{"formula": "CrCoPt2", "sg": "P4/mmm", "xc": "r2SCAN meta-GGA", "strongest Raman line efficiency [×10⁻⁹ per cm per sr]": 0, "total Raman efficiency [×10⁻⁹ per cm per sr]": 0}